DFT results

Crystal; Space group; Method; Minimum nearest-neighbour distance [Å]
AuAsTe; C2/m; DFT-PBEsol; 2.510
Co2Pt2Ni5; C2/m; DFT-r2SCAN; 2.439